First-principles data

r2SCAN predicts that the Zr-Fe-Pd compound ZrFe<sub>4</sub>Pd [F-43m] has a min. optical phonon freq. at Γ (imag. as negative) of 121.0 cm^-1. PET-OMat-S (machine-learned potential) predicts that Mg<sub>3</sub>Cd<sub>2</sub>ZnS<sub>6</sub> (magnesium cadmium zinc sulfide) [P-4m2] has a min. optical phonon freq. at Γ (imag. as negative) of 42.52 cm^-1, a Tr(κ<sub>L</sub>)/3 at 300 K of 8.255 W m⁻¹ K⁻¹, a κ<sub>ph</sub>(300 K) perpendicular to the c axis of 9.582 W m⁻¹ K⁻¹, a c-axis phonon thermal conductivity κ<sub>ph</sub> at T = 300 K of 5.602 W m⁻¹ K⁻¹ and an isotopically pure lattice thermal conductivity κ<sub>pure</sub> at 300 K, averaged over x, y and z of 8.525 W m⁻¹ K⁻¹. PET-OMat-S (machine-learned potential) predicts that Nb2AlSiGe [Imm2] has a min. optical phonon freq. at Γ (imag. as negative) of 71.65 cm^-1. PBEsol predicts that the La-Ir-Rh compound LaIr<sub>3</sub>Rh<sub>2</sub> [P6/mmm] has a min. optical phonon freq. at Γ (imag. as negative) of 43.48 cm^-1. HSE06 predicts that ordered Sr<sub>0.75</sub>Ca<sub>0.25</sub>Se<sub>2</sub> [P2] (+2.4% [001] uniaxial strain, lateral dimensions fixed) has a min. optical phonon freq. at Γ (imag. as negative) of 50.14 cm^-1. r2SCAN predicts that YCa<sub>2</sub>SbO<sub>6</sub> [R3] has a min. optical phonon freq. at Γ (imag. as negative) of 160.9 cm^-1, a one-third of the trace of the high-frequency dielectric tensor of 3.642, a mean long-wavelength refractive index of 1.908 and a birefringence (n<sub>e</sub> − n<sub>o</sub>) of -0.026. HSE06+D3 gives C<sub>2</sub>INO [P-1] (at p = 8 GPa) a min. optical phonon freq. at Γ (imag. as negative) of 54.53 cm^-1. HSE06 predicts that alpha-Ti (uniaxial [11-20] strain of +0.5%) has a min. optical phonon freq. at Γ (imag. as negative) of 55.06 cm^-1.